DFT results

Within HSE06 on r2SCAN geometries, a Zn atom (bonded to 4 O at 1.91 to 2.13 Å) in amorphous In-Zn oxide (In:Zn = 1:5) (defect-free, quenched sample 1) (remark: such values missed their lab check; a learned potential made the glass) is found to have an electric quadrupole interaction constant C_Q(⁶⁷Zn) of 28.3 MHz. Within HSE06 on r2SCAN geometries, a Zn atom (bonded to 3 O and 1 H; to 4 O without the defect; 1.73 Å from the defect) at interstitial H (charge -1; as H on metal; nearest metals Zn at 1.7 Å, Zn at 1.7 Å, Ga at 2.2 Å, In at 2.8 Å and In at 3.0 Å) in InGaZnO$_4$ (amorphous) (remark: such values missed their lab check; a learned potential made the glass; usually not the lowest form at this charge) is found to have an electric quadrupole interaction constant C_Q(⁶⁷Zn) of 16.7 MHz. Within HSE06 on r2SCAN geometries, a Zn atom (bonded to 4 O; 3.23 Å from the defect) at interstitial H (charge +1; as a hydroxyl; nearest metals Ga at 2.5 Å, Zn at 2.5 Å, Zn at 2.6 Å, Zn at 2.7 Å and In at 2.8 Å) in a-In–Ga–Zn–O with cation ratio In:Ga:Zn = 1:1:4 (remark: such values missed their lab check; a learned potential made the glass) is found to have an electric quadrupole interaction constant C_Q(⁶⁷Zn) of -21.6 MHz. Within LAK on r2SCAN geometries, a Zn atom (bonded to 4 O; 2.60 Å from the defect) at an O vacancy (charge 0; the missing O was bonded to 2 In and 2 Zn; nearest metals In at 2.1 Å, Zn at 2.1 Å, Zn at 2.6 Å, In at 3.2 Å and In at 3.5 Å) in a-In–Ga–Zn–O with cation ratio In:Ga:Zn = 4:2:3 (remark: such values missed their lab check; a learned potential made the glass; it may ionize in a larger cell; includes a lasting rearrangement of the glass) is found to have an electric quadrupole interaction constant C_Q(⁶⁷Zn) of 30.4 MHz.